According to r²SCAN+rVV10, BaAgSb (I41md, #109) has an average volume of barium atoms by Bader partitioning of 28.9 Å^3, an average volume of silver atoms by Bader partitioning of 27.3 Å^3 and an average volume of antimony atoms by Bader partitioning of 38.2 Å^3. At the r²SCAN+rVV10 level, CsK2InCl6 (R3, #146) shows a calculated direct gap Eg^dir of 4.58 eV. According to DFT-r2SCAN, Y3RhPt2InGe2 (Amm2, #38) has a Fermi-level density of states of 0.43 per eV per atom. According to DFT-r2SCAN, Sr3MgPd8 (R3m, #160) has a Mg-site Vzz of -0.27 ×10²¹ V/m², a magnesium electric field gradient (EFG) asymmetry parameter of 0.00, an absolute value of eQV_zz/h at the magnesium nucleus of 1.29 MHz and a highest pure quadrupole resonance frequency of magnesium of 0.388 MHz. At the r²SCAN+SOC level, parakeldyshite (Na2ZrSi2O7) (P-1) shows a spin splitting of the valence band of 0.00 meV, a spin-splitting parameter α of the valence band of 0.00 eV Å, a conduction-band spin splitting Δc of 0.00 meV and a CB spin-splitting coefficient α of 0.00 eV Å. According to DFT-r2SCAN, LaPdCuAu (R3m, #160) has a real part of the relative permittivity at 633 nm of -5.3 and an imaginary part of the relative permittivity at 633 nm of 17. At the r²SCAN+U level, CrTiF6 (I4/mmm, #139) shows a Cr-site Vzz of -8.68 ×10²¹ V/m², a chromium electric field gradient (EFG) asymmetry parameter of 0.01, an absolute value of eQV_zz/h at the chromium nucleus of 31.5 MHz, a highest pure quadrupole resonance frequency of chromium of 15.7 MHz, a Ti-site Vzz of -4.30 ×10²¹ V/m² and a titanium electric field gradient (EFG) asymmetry parameter of 0.00. At the DFT-r2SCAN level, Eu3Ni4Ga4 (I-43m, #217) shows a relative change in magnetic moment per unit volumetric strain, (dM/M)/(dV/V) of 0.03 and a bulk modulus of 85.2 GPa. At the r²SCAN+rVV10 shifted to the HSE06 gap level, C26H36N2O4 (P-1, #2) shows a RI (long-wavelength limit) of 1.74, a high-frequency relative permittivity of 3.04, an optical constant n at 589 nm of 1.80, a long-wavelength Δn of 0.345, a birefringence Δn at 589 nm of 0.409 and a reciprocal dispersive power of 17. At the r²SCAN+rVV10 level, CrPuO6 (C2) shows a conduction-band effective mass of 15.00 m_0. At the DFT-r2SCAN level, Sc2Hf5Zr5 (C2/m) shows a C_abs/V of a small sphere in water (400–700 nm) of 18 μm²/μm³ and a C_abs/V of a small sphere in water (700–1350 nm) of 4.9 μm²/μm³. According to DFT-r2SCAN, Pd6BiSe2 (I4mm, #107) has a bare intraband plasma frequency ħω_p of 3.55 eV, a smallest principal value of unscreened ħω_p of 1.42 eV, a plasmonic quality factor −ε1/ε2 at 633 nm of 0.24, an αs (opaque sample) of 40 %, a T_lum (film thickness 10 nm) of 27 % and a bandwidth of hyperbolic dispersion of 0.00 eV.